First-principles data

193Ir Mössbauer spectroscopy of AgIrYCa (space group P4mm) was studied in r2SCAN, where its quadrupole splitting (QS) at the Ir site equals 0.64 mm/s, its Vzz at the Ir nucleus equals 4.17 ×10²¹ V/m² and its Ir quadrupolar asymmetry parameter ηQ equals 0.00.
Within r2SCAN, 197Au Mössbauer spectroscopy of Zn6AuZr2 (space group P-3m1) is found to have a quadrupole splitting (QS) at the Au site of 0.84 mm/s, a Vzz at the Au nucleus of 7.90 ×10²¹ V/m² and an Au quadrupolar asymmetry parameter ηQ of 0.00.
Within r2SCAN, the 193Ir Mössbauer spectrum of SrAgIrF6 (space group P-31c) is found to have a quadrupole splitting (QS) at the Ir site of -1.06 mm/s, a Vzz at the Ir nucleus of -6.85 ×10²¹ V/m² and an Ir quadrupolar asymmetry parameter ηQ of 0.00.
193Ir Mössbauer spectroscopy of Cu2IrY2 (space group C2/m) was studied in r2SCAN, where its quadrupole splitting (QS) at the Ir site equals -3.11 mm/s, its Vzz at the Ir nucleus equals -18.9 ×10²¹ V/m² and its Ir quadrupolar asymmetry parameter ηQ equals 0.63.
Within r2SCAN+rVV10, the 197Au Mössbauer spectrum of K4Au2BiAs (space group Amm2) is found to have a quadrupole splitting (QS) at the Au site of -4.95 mm/s, a Vzz at the Au nucleus of -46.6 ×10²¹ V/m² and an Au quadrupolar asymmetry parameter ηQ of 0.09.
Within r2SCAN, 197Au Mössbauer spectroscopy of InAu2Ca2 (space group Immm) is found to have a quadrupole splitting (QS) at the Au site of 2.72 mm/s, a Vzz at the Au nucleus of 25.0 ×10²¹ V/m² and an Au quadrupolar asymmetry parameter ηQ of 0.38.
193Ir Mössbauer spectroscopy of ZnIrNi2 (space group Pmm2) was studied in r2SCAN, where its quadrupole splitting (QS) at the Ir site equals -0.15 mm/s, its Vzz at the Ir nucleus equals -0.98 ×10²¹ V/m² and its Ir quadrupolar asymmetry parameter ηQ equals 0.18.
Within r2SCAN, 197Au Mössbauer spectroscopy of Au2Er (space group I4/mmm) is found to have a quadrupole splitting (QS) at the Au site of -1.34 mm/s, a Vzz at the Au nucleus of -12.6 ×10²¹ V/m² and an Au quadrupolar asymmetry parameter ηQ of 0.00.
Within r2SCAN, the 197Au Mössbauer spectrum of Y3Mg3Au2Al (space group P-62m) is found to have a quadrupole splitting (QS) at the Au site of 1.97 mm/s, a Vzz at the Au nucleus of 18.6 ×10²¹ V/m² and an Au quadrupolar asymmetry parameter ηQ of 0.00.
Within r2SCAN, the 197Au Mössbauer spectrum of Ti2NbAuN (space group P4/mmm) is found to have a quadrupole splitting (QS) at the Au site of 0.81 mm/s, a Vzz at the Au nucleus of 7.63 ×10²¹ V/m² and an Au quadrupolar asymmetry parameter ηQ of 0.00.
Within r2SCAN, 197Au Mössbauer spectroscopy of AuSc (space group P2_1/m) is found to have a quadrupole splitting (QS) at the Au site of 2.60 mm/s, a Vzz at the Au nucleus of 24.5 ×10²¹ V/m² and an Au quadrupolar asymmetry parameter ηQ of 0.02.
Within r2SCAN, 193Ir Mössbauer spectroscopy of IrCa2B10 (space group Pbam) is found to have a quadrupole splitting (QS) at the Ir site of -4.90 mm/s, a Vzz at the Ir nucleus of -28.4 ×10²¹ V/m² and an Ir quadrupolar asymmetry parameter ηQ of 0.86.
The 197Au Mössbauer spectrum of Ba3AuZn3 (space group C2/m) was studied in r2SCAN, where its quadrupole splitting (QS) at the Au site equals 2.05 mm/s, its Vzz at the Au nucleus equals 18.0 ×10²¹ V/m² and its Au quadrupolar asymmetry parameter ηQ equals 0.66.
Within r2SCAN, 193Ir Mössbauer spectroscopy of IrCsO4 (space group I4_1/a) is found to have a quadrupole splitting (QS) at the Ir site of 0.38 mm/s, a Vzz at the Ir nucleus of 2.45 ×10²¹ V/m² and an Ir quadrupolar asymmetry parameter ηQ of 0.02.
Within r2SCAN, 193Ir Mössbauer spectroscopy of Sn2IrLa (space group Cmcm) is found to have a quadrupole splitting (QS) at the Ir site of -1.59 mm/s, a Vzz at the Ir nucleus of -9.61 ×10²¹ V/m² and an Ir quadrupolar asymmetry parameter ηQ of 0.68.
Within r2SCAN, 197Au Mössbauer spectroscopy of Ga3AuPt2Mg3 (space group P-62m) is found to have a quadrupole splitting (QS) at the Au site of 2.56 mm/s, a Vzz at the Au nucleus of 24.1 ×10²¹ V/m² and an Au quadrupolar asymmetry parameter ηQ of 0.00.